Calculated properties

Within RPA@PBEsol//r²SCAN+rVV10, pyridine adsorbed on chlorinated monoclinic HfO2(-111), with 2.3 terminal Cl and 6.9 bridging Cl per nm² (non-dissociative adsorption, θ = 0.76 nm⁻²) (remark: not checked against measurements) is found to have an E$_{ads}$ (negative for stable adsorption) of -0.41 eV. Within rev-vdW-DF2, CCHC(C)CO(a) → CCHCC(a) + CO(a) on the ruthenium (10-11) surface is found to have a d(C–C) at the saddle point for the bond being cleaved of 2.12 Å, a ν$_{imag}$ of the transition state (magnitude, slab frozen) of 420 cm-1, a net atomic Bader charges summed over the adsorbate in the transition state of -1.40 e and a zero-point vibrational energy correction to the forward reaction barrier of -0.07 eV. Within hybrid DFT (HSE06), (Ca, Ti)-codoped w-GaN with Ca on 16.7% and Ti on 16.7% of cation sites (relaxed lattice parameters and positions (zero stress), one Ga$_{32}$Ca$_8$Ti$_8$N$_{48}$ SQS, no configurational averaging) (remark: not checked against measurements) is found to have a squared thickness-mode coupling factor k_t² of 3.2 %. Within ωB97M-V/C-PCM//B3LYP-D4, the reaction in which H$_2$O$_2$ oxidizes the Si-Si bond of the silicon model cluster SiH$_2$(OH)-SiH(SiH$_3$)$_2$ in water (multistep oxidation in 1 M etchant with 3 extra explicit solvent waters) (remark: this method missed its lab check) is found to have a Gibbs free energy barrier at 25 °C (largest rise from the reactants or any preceding minimum) of 90.8 kJ mol⁻¹ and a log10 k (Eyring, per bond, k in s⁻¹, 25 °C, 1 M etchant) of -3.1. Within r²SCAN (VASP), Sn on P's site at the intrinsic stacking fault on (111) in AlP (F-43m) (charge -1) is found to have a Bader charge on Sn at the site closest to the fault plane of -2.0 e, a distance from Sn on the site closest to the fault plane to its nearest Al neighbor of 2.532 Å, a Sn off-site displacement (site nearest the fault plane) of 0.01 Å, a net atomic charge of Sn from Bader analysis, far from the fault of -2.0 e, a minimum Sn–Al distance far from the fault plane of 2.528 Å and a Sn off-site displacement (far from the fault plane) of 0.00 Å. Within PBE0-D3(BJ), gaseous Cu(iPr-fmd) (iPr-fmd: N,N'-diisopropylformamidinato) is found to have a dipole moment of 0.61 D, a highest occupied molecular orbital eigenvalue, ε$_{HOMO}$ of -5.33 eV, a theoretical frontier orbital energy gap of 3.64 eV, a ZPVE of 564.6 kJ mol⁻¹, an entropy at 298 K and standard pressure of 466 J/(mol K) and a harmonic frequency of the strongest IR band of 1616 cm-1. Within r²SCAN+rVV10, the band of the C-C stretch of CH3 bonded to C (mixed with the rock of CH3 bonded to C; one mode per cell) at the reacting site after the step N-H* + Hf(NEtMe)4 → N-Hf(NEtMe)3* + HNEtMe on β-Si$_3$N$_4$(0001) covered with NH$_2$ (6.0 nm⁻²) and NH (6.0 nm⁻²) (supercell cross-section 1.5 nm²) (remark: the product may have lower forms) is found to have a mean length of the bonds involved in the stretch of 1.530 Å, a Cartesian harmonic force constant k coupling the two atoms along their bond of 16.8 eV/Å² and a relative weight of the specified vibration in the band of 27 %. (Mg, W)-codoped w-AlN with Mg on 12.5% and W on 4.17% of cation sites (fully relaxed, single Al$_{40}$Mg$_6$W$_2$N$_{48}$ SQS, single domain) was studied in DFT (LDA) (remark: not checked against measurements), where its e33 equals 2.06 C/m², its e31 equals -0.67 C/m², its e15 equals -0.32 C/m² and its effective piezoelectric stress coefficient e$_{31}$,f of a clamped film equals -1.53 C/m². An O atom (bonded to 2 In and 2 Ga at 1.88 to 2.31 Å) in amorphous oxide of In and Ga in the atomic ratio 3:1 (no defects, quench #1) was studied in HSE06 on r²SCAN geometries (remark: such values missed their lab check; a learned potential made the glass), where its ¹⁷O quadrupolar coupling constant C_Q equals 2.72 MHz. a 6-atom Al cluster on TiN(111) terminated by a complete NH layer at the positions of the next N layer (best structure from the search, no reaction with the substrate) was studied in DFT-PBEsol (remark: the same calculation in r2SCAN+rVV10 missed its lab check; an idealized termination), where its energy gain per atom on clustering of isolated adatoms (positive if clustering is favorable) equals -0.43 eV, its dissociation energy for loss of one atom as an isolated adatom equals -0.96 eV, its energy per atom relative to the bulk metal equals 0.47 eV, its cohesive energy per atom of the adsorbed cluster, including its bonding to the surface, vs. free atoms (positive = bound) equals 3.33 eV, its fragmentation energy into adsorbed clusters of 4 and 2 atoms equals -1.33 eV and its fragmentation energy into adsorbed clusters of 3 and 3 atoms equals -1.22 eV. N on O's site in amorphous InGaZnO4 of low density (4.75 g/cm³) (at an O site originally bonded to Ga at 1.84 Å, Ga at 2.02 Å, In at 2.25 Å, Zn at 2.35 Å) was studied in hybrid DFT (HSE06) (remark: a learned potential made the glass; not checked against measurements, and a related check on crystals missed; a single hole may be bound too weakly; one site in one model), where its (0/+1) charge transition level below the CBM equals 0.86 eV, its (-1/0) charge transition level below the CBM equals 0.98 eV, its (0/+1) charge transition level above the VBM equals 1.71 eV and its (-1/0) charge transition level above the VBM equals 1.59 eV. the reaction C2H2* → 2 CH* on Ir(111) precovered with 23.3 B per nm² (1.03 nm² cell) was studied in optB88-vdW//rev-vdW-DF2 (remark: the same calculation in rev-vdW-DF2 missed its lab check on clean surfaces' barriers; the saddle has no imaginary mode on a rigid slab; the surface itself rearranges; the layer rearranges into a higher form than its reference, and a lower one may exist; the search may have missed a lower arrangement of the layer; the clean surface's value is doubtful), where its transition-state energy relative to that on the clean surface, both referenced to the gas phase equals -0.34 eV.